Computed values

| compound | space group | theory | remark | NaCaP–NaCaAs mixing energy (F-43m endmembers as reference) [meV/atom] |
|---|---|---|---|---|
| Na2Ca2AsP | #115 | r²SCANh | doubtful: it includes the strain energy of another functional's geometry | 1.920 |